First-principles data

Zr2TiNi (P4mm)
functional: DFT-HSE06
remark: doubtful: it includes the strain energy of another functional's geometry
formation enthalpy: -0.13 eV/atom

Fe3Ir8, (100)-oriented slab, about 8 Å thick ({510} on the underlying cubic axes), with Co for the outermost Ir
functional: DFT-HSE06
DOS within ~0.2 eV of E_F: 0.530 states/eV per atom
electron spin polarization in an energy window around E_F: 5.74 %
maximum atom-resolved spin moment: 3.565 μB

BiIn6Sb2Se3 (C2/m, #12)
functional: WC
DOS within ~0.4 eV of E_F: 0.339 states/eV per atom

InS3Si (P-31m, #162), Sb substitutional on Si, 1 in 6
functional: rSCAN
total magnetization of the cell: 0.967 μB
maximum atom-resolved spin moment: 0.148 μB

C5Ta3Ti2 (R-3m, #166)
functional: DFT-PBEsol
formation enthalpy: -0.80 eV/atom

CrNTi (P4/nmm, #129)
functional: PBEsol+DMFT
largest paramagnetic-state d-shell local moment at long times: 0.207 μB
largest instantaneous d-shell magnetic moment: 1.940 μB
quasiparticle mass enhancement: 1.279

BiGe2SbSe5 (Cm, #8), neutral Sb vacancy, 36-atom cell, from the pure elements
functional: DFT (LDA)
remark: doubtful: it includes the strain energy of another functional's geometry
defect formation energy: 1.85 eV

Au6Ag2In (C2/m), (001) surface, 8.2 Å film
functional: r²SCAN+SOC
DOS within ~0.2 eV of E_F: 0.323 states/eV per atom

Sc2SeTe(11-20) surface (P6_3/mmc, #194), 9.7 Å film
functional: DFT-PBEsol
DOS within ~0.4 eV of E_F: 0.711 states/eV per atom

AcF6Ga (R-3m, #166)
functional: GAM
remark: doubtful: it includes the strain energy of another functional's geometry
formation enthalpy: -3.46 eV/atom

Ca2Pt9Y (C2/m, #12), Hf substitutional on Ca, 1 in 6
functional: DFT-HSE06
substitution energy E_sub: 0.37 eV

CoCrP2(1 1 0) surface (Pmc2_1, #26), 8.2 Å film
functional: v2-sregTM
DOS within ~0.2 eV of E_F: 0.546 states/eV per atom
electron spin polarization in an energy window around E_F: -1.82 %
maximum atom-resolved spin moment: 2.271 μB

NbNi2, (001)-oriented slab, about 11 Å thick (on the ordered crystal's own axes), with Ti for the outermost Nb
functional: DFT-HSE06
DOS within ~0.2 eV of E_F: 0.442 states/eV per atom

Au5Pd4Sc(0 0 1) surface (P-1, #2), 6.1 Å film
functional: N12
theoretical band-gap energy: 0.00 eV

AuInZr, (10-10)-oriented slab, about 12 Å thick (on the ordered crystal's own axes), with Pd for the outermost Au
functional: DFT-r2SCAN
DOS within ~0.2 eV of E_F: 0.713 states/eV per atom

perovskite potassium metatantalate, neutral H interstitial defect, 40-atom cell, from the pure elements
functional: DFT-r2SCAN
remark: doubtful: it includes the strain energy of another functional's geometry
defect formation energy: 1.45 eV

MoSe4Ta (Cm, #8), two-dimensional crystal, 1 layer
functional: SevenNet-l3i5 (machine-learned potential)
remark: doubtful: it includes the strain energy of another functional's geometry
formation enthalpy: -0.76 eV/atom

C5MoTi4 (R-3m, #166), N substitutional on C (site 1 of 3), 1 in 20
functional: BEEF-vdW
DOS within ~0.4 eV of E_F: 0.297 states/eV per atom

AuPd2V (R3m, #160)
functional: DFT-PBEsol
DOS within ~0.2 eV of E_F: 0.906 states/eV per atom
average electron speed at the Fermi level: 4.047 10⁵ m/s
VRH shear modulus G: 53.36 GPa
Hill-averaged Young's modulus: 146.7 GPa
second-order elastic constant C11: 285.6 GPa
second-order elastic constant C12: 180.2 GPa

Ga2Li2S3Se (C2, #5)
functional: DFT-r2SCAN
formation enthalpy: -1.17 eV/atom

MnMoV2 (F-43m, #216)
functional: SevenNet-0 (machine-learned potential)
remark: without LO-TO splitting
top zone-centre optical mode: 174 1/cm

Bi5SbTe9 (P3m1, #156), neutral Sb self-interstitial, 45-atom cell, from the pure elements
functional: PBEsol+D3(BJ)
remark: doubtful: it includes the strain energy of another functional's geometry
defect formation energy: 1.28 eV

LiTlZnSe2 (C2/m)
functional: DFT-HSE06
V/N: 24.6 A^3/atom

InGa6As7 (R3m), neutral As vacancy (site 6 of 7), 42-atom cell, from the pure elements
functional: DFT-HSE06
remark: doubtful: it includes the strain energy of another functional's geometry
defect formation energy: 3.66 eV